First-principles data

* CrF3(01-12) at its fivefold site, reaction Cr* + F* + Hacac(g) → Cr(acac)* + HF(g) at a top Cr atom (originally bonded to 5 F), 1.27 nm² cell: HSE06-D3(BJ)//r2SCAN+rVV10 (remark: not checked against measurements) ΔE_rxn for the ligand-uptake step -1.16 eV
* β-PbF2(111) slab, reaction Pb(PMe3)* + PMe3(g) → Pb(PMe3)2* at a top Pb atom (originally bonded to 7 F), surface area of 1.35 nm² per cell: HSE06-D3(BJ)//r2SCAN+rVV10 (remark: not checked against measurements; a state may be metastable; crowded by its periodic images) ΔE_rxn for the ligand-uptake step 0.59 eV
* α-AlF3(01-12) at its sixfold site, reaction Al(C2H5)* + F* + Zn(C2H5)2(g) → Al(C2H5)2* + ZnF(C2H5)(g) at a top Al atom (originally bonded to 6 F), 1.92 nm² cell: r2SCAN+rVV10 (remark: not checked against measurements; a state may be metastable) ΔE_rxn for the ligand-uptake step 2.16 eV
* amorphous ZrF4, reaction ZrH3* + F* + H2(g) → ZrH4* + HF(g) at a top Zr atom (originally bonded to 6 F), 1.39 nm² cell: RPBE//r2SCAN+rVV10 (remark: not checked against measurements; one site of one small amorphous model) ΔE_rxn for the ligand-uptake step 2.01 eV
* clean bixbyite Y2O3(111), reaction YCl3(THF)* + THF(g) → YCl3(THF)2* at a top Y atom (originally bonded to 5 O), surface area of 1.94 nm² per cell: HSE06-D3(BJ)//r2SCAN+rVV10 (remark: not checked against measurements; a state may be metastable) ΔE_rxn for the ligand-uptake step -0.57 eV
* uncovered monoclinic ZrO2 (-111), reaction Zr(dmae)* + Hdmae(g) → Zr(dmae)2* + H* (on O) (dmae = 2-dimethylaminoethoxide) at a top Zr atom (originally bonded to 6 O), surface area of 1.33 nm² per cell: ωB97M-V//r2SCAN+rVV10 (remark: not checked against measurements; a state may be metastable; crowded by its periodic images) ΔE_rxn for the ligand-uptake step -1.92 eV
* MnCl2(10-14) surface, reaction Mn* + Cl* + H2(g) → MnH* + HCl(g) at a top Mn atom (originally bonded to 5 Cl), surface area of 1.58 nm² per cell: RPBE//r2SCAN+rVV10 (remark: not checked against measurements) ΔE_rxn for the ligand-uptake step 1.55 eV
* InF3(01-12) surface, reaction In(SCH3)* + F* + CH3SH(g) → In(SCH3)2* + HF(g) at a top In atom (originally bonded to 6 F), surface area of 1.17 nm² per cell: ωB97M-V//r2SCAN+rVV10 (remark: not checked against measurements) ΔE_rxn for the ligand-uptake step 0.07 eV
* a-HfF4, reaction Hf(OCH3)2* + F* + Si(CH3)3(OCH3)(g) → Hf(OCH3)3* + SiF(CH3)3(g) at a top Hf atom (originally bonded to 6 F), surface area of 1.39 nm² per cell: r2SCAN+rVV10 (remark: not checked against measurements; one site of one small amorphous model) ΔE_rxn for the ligand-uptake step -0.24 eV
* five-coordinate site of ScF3(100), reaction Sc* + CH3CN(g) → Sc(CH3CN)* at a top Sc atom (originally bonded to 5 F), surface area of 1.62 nm² per cell: ωB97M-V//r2SCAN+rVV10 (remark: not checked against measurements; includes a rearrangement of the surface) ΔE_rxn for the ligand-uptake step -1.57 eV
* GaF3(01-12) at its fivefold site, reaction Ga(NH2)* + F* + NH3(g) → Ga(NH2)2* + HF(g) at a top Ga atom (originally bonded to 5 F), 2.01 nm² cell: r2SCAN+rVV10 (remark: not checked against measurements; a state may be metastable) ΔE_rxn for the ligand-uptake step 0.20 eV
* fluorinated rutile SnO2(110), with 9.3 F per nm², reaction SnH3* + F* + H2(g) → SnH4* + HF(g) at a top Sn atom (originally bonded to 5 O and 1 F), 1.29 nm² cell: ωB97M-V//r2SCAN+rVV10 (remark: not checked against measurements; a state may be metastable; sensitive to the slab's thickness; the last uptake includes an O atom's return to its site) ΔE_rxn for the ligand-uptake step 1.12 eV
* CuCl(110) surface, reaction Cu* + Cl* + C2H6(g) → Cu(C2H5)* + HCl(g) at a top Cu atom (originally bonded to 3 Cl), surface area of 1.60 nm² per cell: RPBE//r2SCAN+rVV10 (remark: not checked against measurements; the whole slab distorted, so it may not be the real surface) ΔE_rxn for the ligand-uptake step 1.82 eV
* NiF2(110), reaction Ni(OCH3)* + F* + Si(CH3)3(OCH3)(g) → Ni(OCH3)2* + SiF(CH3)3(g) at a top Ni atom (originally bonded to 5 F), 1.20 nm² cell: ωB97M-V//r2SCAN+rVV10 (remark: not checked against measurements) ΔE_rxn for the ligand-uptake step -0.28 eV
* LaCl3(10-10) surface, reaction La* + Cl* + C2H6(g) → La(C2H5)* + HCl(g) at a top La atom (originally bonded to 8 Cl), surface area of 1.96 nm² per cell: r2SCAN+rVV10 (remark: not checked against measurements) ΔE_rxn for the ligand-uptake step 2.85 eV
* chlorinated (-111) facet of m-HfO2 carrying 9.2 Cl per square nanometre, reaction Hf(NH2)* + Cl* + NH3(g) → Hf(NH2)2* + HCl(g) at a top Hf atom (originally bonded to 4 O and 3 Cl), surface area of 1.31 nm² per cell: rev-vdW-DF2//r2SCAN+rVV10 (remark: not checked against measurements; a state may be metastable; includes the strain of a crowded layer; may include a rearrangement of the surface) ΔE_rxn for the ligand-uptake step 0.14 eV
* SnF4(001) surface, reaction Sn(HCOO)* + F* + HCOOH(g) → Sn(HCOO)2* + HF(g) at a top Sn atom (originally bonded to 6 F), surface area of 1.65 nm² per cell: HSE06-D3(BJ)//r2SCAN+rVV10 (remark: not checked against measurements) ΔE_rxn for the ligand-uptake step 0.14 eV
* fluorinated anatase TiO2(101) (10.3 F nm⁻²), reaction Ti* + F* + SiH4(g) → TiH* + SiH3F(g) at a top Ti atom (originally bonded to 4 O and 2 F), surface area of 1.16 nm² per cell: RPBE//r2SCAN+rVV10 (remark: not checked against measurements; a state may be metastable) ΔE_rxn for the ligand-uptake step 0.56 eV
* fluorine-passivated α-Al2O3(0001) with 10.2 fluorine atoms per nm², reaction Al(SCH3)* + F* + CH3SH(g) → Al(SCH3)2* + HF(g) at a top Al atom (originally bonded to 3 F and 3 O), 1.37 nm² cell of a rebuilt version of the surface: HSE06-D3(BJ)//r2SCAN+rVV10 (remark: not checked against measurements; the surface has many rebuilt forms, and lower ones may exist) ΔE_rxn for the ligand-uptake step 0.31 eV
* clean Cu2O(111), reaction CuCl(PMe3)* + PMe3(g) → CuCl(PMe3)2* at a top Cu atom (originally bonded to 1 O), surface area of 1.24 nm² per cell: rev-vdW-DF2//r2SCAN+rVV10 (remark: not checked against measurements; a state may be metastable; its electronic state is in doubt) ΔE_rxn for the ligand-uptake step -1.17 eV
* BaF2(111) surface, reaction Ba(CO)* + CO(g) → Ba(CO)2* at a top Ba atom (originally bonded to 7 F), surface area of 1.48 nm² per cell: r2SCAN+rVV10 (remark: not checked against measurements; a state may be metastable) ΔE_rxn for the ligand-uptake step -0.18 eV
* GaN(0001) with three Cl for every four top Ga atoms, reaction Ga(NH2)* + Cl* + NH3(g) → Ga(NH2)2* + HCl(g) at a top Ga atom (originally bonded to 3 N and 2 Cl), surface area of 1.05 nm² per cell: ωB97M-V//r2SCAN+rVV10 (remark: not checked against measurements; a state may be metastable; the polar slab has an unscreened field) ΔE_rxn for the ligand-uptake step 0.68 eV
* HfF4(100), reaction Hf(N2H4)* + N2H4(g) → Hf(N2H4)2* at a top Hf atom (originally bonded to 6 F), 1.52 nm² cell: RPBE//r2SCAN+rVV10 (remark: not checked against measurements) ΔE_rxn for the ligand-uptake step -0.43 eV
* SrF2(111) surface, reaction SrI* + F* + SiI4(g) → SrI2* + SiFI3(g) at a top Sr atom (originally bonded to 7 F), surface area of 1.29 nm² per cell: r2SCAN+rVV10 (remark: not checked against measurements; a state may be metastable) ΔE_rxn for the ligand-uptake step -0.61 eV